Computed values

* ordered Mg$_{0.5}$Cd$_{0.25}$Zn$_{0.25}$S in R3m, no. 160: r2SCAN (remark: doubtful) lattice thermal conductivity along the c axis at 300 K 1.149 W/(m K)
* CdAlPSe in R3m, no. 160: WC (remark: doubtful: it includes the strain energy of another functional's geometry) formation energy -0.54 eV per atom
* GaAl$_{2}$As$_{3}$ in I-4m2, no. 119, -2.4% biaxial strain parallel to (110): r2SCAN strain normal to the (110) plane 2.167 %
* MnRu$_{3}$Ga$_{2}$ in P-3m1, no. 164, using the MnNi$_{3}$Ga$_{2}$ cell parameters: PBEsol lowest optical phonon at the zone centre (negative if imaginary) 177.5 cm⁻¹
* B3N2P in P3m1: r2SCAN volume 7.7 Å³ per atom
* BaAu$_{2}$GeSe$_{4}$ in I222, no. 23: PBEsol (remark: without LO-TO splitting) highest zone-center phonon frequency 264 cm⁻¹
* CdIn$_{4}$P$_{4}$Se in R3m, no. 160: PET-OMAD-S (machine-learned potential) formation energy -0.27 eV per atom
* CsK$_{2}$Br$_{3}$ in Immm, no. 71, external pressure of 4 GPa: LDA (VWN) calculated smallest direct gap 4.286 eV